Simulation summary

At the r2SCAN+rVV10 level, MoO2Br2 adsorbed on amorphous Ta2O5 with 4.7 OH per 100 Å² of surface (1.27 nm² cell) (remark: includes a surface proton's move; one patch of a glass that a learned potential made; the slab has a lower form) shows a shortest molybdenum–oxygen distance, from the molecule to the surface of 1.91 angstrom, a shortest oxygen–hydrogen distance, from the molecule to the surface of 1.66 angstrom, a largest Mo-Br bond stretch on adsorption of 11 % and a net charge of the adsorbed molecule by Bader charge analysis of -0.26 e.
According to r2SCAN+rVV10, MoF6 adsorbed on a full inhibitor layer of acetic acid (bound by AcOH + OH* → C2H3O2* + H2O; 3.4 per nm²), less one molecule per cell, on amorphous SiO2 with 4.1 OH per 100 Å² of surface (1.45 nm² cell) (remark: one patch of a glass that a learned potential made; the slab has a lower form) has a shortest molybdenum–oxygen distance, from the molecule to the surface of 2.28 angstrom, a vertical distance of the precursor's Mo above the undisturbed layer's highest heavy atom of -1.6 angstrom and a net charge of the adsorbed molecule by Bader charge analysis of -0.16 e.
According to r2SCAN+rVV10, MoO2Cl2 adsorbed on a full inhibitor layer of ethanol (bound by EtOH + OH* → C2H5O* + H2O; 3.4 per nm²) on a-WO3 with 4.1 OH/nm² (W native oxide model) (1.46 nm² cell) (remark: one patch of a glass that a learned potential made) has a shortest molybdenum–oxygen distance, from the molecule to the surface of 2.38 angstrom, a vertical distance of the precursor's Mo above the undisturbed layer's highest heavy atom of 0.2 angstrom and a net charge of the adsorbed molecule by Bader charge analysis of -0.04 e.
At the r2SCAN+rVV10 level, MoO2Cl2 adsorbed on amorphous HfO2 with 6.7 OH per nm² (1.19 nm² cell) (remark: one patch of a glass that a learned potential made) shows a shortest molybdenum–oxygen distance, from the molecule to the surface of 2.07 angstrom, a shortest oxygen–hafnium distance, from the molecule to the surface of 2.21 angstrom, a shortest chlorine–hydrogen distance, from the molecule to the surface of 2.14 angstrom, a largest Mo-Cl bond stretch on adsorption of 9 % and a net charge of the adsorbed molecule by Bader charge analysis of -0.22 e.
According to r2SCAN+rVV10, MoF6 adsorbed on wurtzite CoO(0001) with 5.7 bridging OH per nm² (a model of cobalt's native oxide) (1.40 nm² cell) (remark: includes a rearrangement of the surface) has a shortest molybdenum–oxygen distance, from the molecule to the surface of 1.75 angstrom, a shortest fluorine–cobalt distance, from the molecule to the surface of 1.94 angstrom, a shortest fluorine–hydrogen distance, from the molecule to the surface of 1.62 angstrom, a largest Mo-F bond stretch on adsorption of 16 % and a net charge of the adsorbed molecule by Bader charge analysis of -0.84 e.